Within r2SCAN, cadmium diffusing interstitially in TaB2 (space group P6/mmm) is found to have a magnetic moment of Cd (in the lowest state) of 0 μB, a relaxation volume (in the lowest state) of 28.8 Å³, a shortest Cd-B distance (in the lowest state) of 2.06 Å and a shortest Cd-Ta distance (in the lowest state) of 2.62 Å.